Computed values

Q: What does SevenNet-l3i5+D3(BJ) (machine-learned potential) give for Ga$_{2}$InAsSb$_{2}$ (I$\bar{4}$m2) (-0.5% uniaxial deformation along [100])?
A: The energy relative to the unstrained cell is 0.104 meV/atom and the uniaxial stress, positive in tension is -0.236 GPa.

Q: What does WC give for VTaN$_{2}$ (P$\bar{6}$m2) (+1.2% equibiaxial strain in (10$\bar{1}$0)) (remark: doubtful)?
A: The density of states within about 0.2 eV of the Fermi level is 0.084 states/eV per atom.

Q: What does PBE give for Tl2ZnSnS4 (No. 12)?
A: The mean distance from the Sn site to its 6 nearest neighbours is 2.603 Å.

Q: What does PBEsol give for Co$_{5}$PtFeMn (Pmmm) (-1.2% uniaxial deformation along [001])?
A: The largest spin moment on one atom is 2.538 μB, the energy relative to the unstrained cell is 1.590 meV/atom and the uniaxial stress, positive in tension is -3.272 GPa.

Q: What does r2SCAN+rVV10 give for SbB$_{2}$N$_{3}$ (P6$_{3}$/mmc)?
A: The density of states within about 0.4 eV of the Fermi level is 0.411 states/eV per atom.

Q: What does PBEsol give for GaFe$_{2}$O$_{4}$ (Imma) (-0.5% equibiaxial strain in (100))?
A: The lattice constant a is 5.756 Å, the lattice constant b is 5.937 Å, the lattice constant c is 8.382 Å, the density is 5.691 g/cm³, the mean distance to the nearest neighbour is 1.933 Å and the shortest distance from O to its first shell of neighbours is 1.876 Å.

Task: estimate the r²SCAN result for beta-MoSi2 (P6222).
Answer: calculated smallest direct gap 0.662 eV

Task: estimate the WC result for PtMg (P2$_{1}$3) (-1% equibiaxial strain in (001)).
Answer: density of states within about 0.2 eV of the Fermi level 0.402 states/eV per atom